We ran DFT-PBEsol on orthorhombic TaPb2ScO6 (space group Amm2) and found that its theoretical energy band gap is 2.74 eV.